Computed values

Q: What does r2SCAN give for Ta2VC2 [Cmcm, No. 63]?
A: The magnetization M is 0.0 μ_B/atom.

Q: What does r2SCAN+rVV10 give for RbK2AuSi4 [Pmmn, No. 59]?
A: The bulk modulus B0 is 26 GPa.

Task: estimate the r2SCAN+rVV10 result for KCuHg(CN)3 [C2/m, No. 12].
Answer: theoretical minimum direct band gap 2.19 eV

Task: estimate the PBE+U result for Tl2NiMnCl6 [P4/mmm, No. 123].
Answer: theoretical band gap 2.6 eV

Task: estimate the r2SCAN result for Rb2MnCl5 [P4/mmm, No. 123].
Answer: magnetization M 0.0 μ_B/atom

Q: What does r2SCAN+U+rVV10 give for Rb2NaMnF6 [I4/mmm, No. 139] (remark: the magnetic order is undecided)?
A: The largest local moment is 3.30 μ_B, the magnetisation μ0M is 0.32 T and the ferromagnetic stabilization energy relative to the lowest competing magnetic order is 0.0 meV per magnetic atom.

Q: What does HSE06 give for IrP3H3 [C2/m, No. 12]?
A: The theoretical band gap is 2.2 eV.

Q: What does HSE06 give for Bi2Ge2Po2Te3 [P3m1, No. 156]?
A: The theoretical minimum direct band gap is 0.55 eV.

Task: estimate the PBE result for LiSiB6 [Immm, No. 71].
Answer: V/N 9 Å³/atom

Task: estimate the PBEsol+DMFT at 600 K with a fixed double counting, paramagnetic result for TiVSe4 [P2/m, No. 10] (double counting: fixed, kelvin: 600).
Answer: energy gap from paramagnetic DMFT 0.0 eV, DMFT quasiparticle mass enhancement m*/mb 1.7, DMFT Sommerfeld coefficient Cel/T per formula unit 19.5 mJ/(mol K²), maximum persistent local magnetic moment along one axis in the paramagnetic state (DMFT) 0.9 μ_B and maximum root-mean-square z component of the instantaneous local moment in DMFT 1.99 μ_B

Task: estimate the r2SCAN result for Na2OsSbO6 [P21/c, No. 14].
Answer: largest local moment 1.11 μ_B, magnetisation μ0M 0.00 T and ferromagnetic stabilization energy relative to the lowest competing magnetic order -293 meV per magnetic atom

Q: What does PBE give for La2Rh2Sn [P4/mbm, No. 127]?
A: The E_f is -0.8 eV atom⁻¹.

Task: estimate the HSE06 result for Cs2SnBi2 [Ibam, No. 72].
Answer: magnetization M 0.0 μ_B/atom

Task: estimate the r2SCAN+U result for Ba2PdUO6 [Fm-3m, No. 225].
Answer: magnetization M 0.0 μ_B/atom

Task: estimate the r2SCAN result for NaLuHf2O4F4 [I-42m, No. 121].
Answer: magnetization M 0.0 μ_B/atom

Q: What does r2SCAN give for U5BC2 [R-3m, No. 166]?
A: The E_f is -0.2 eV atom⁻¹.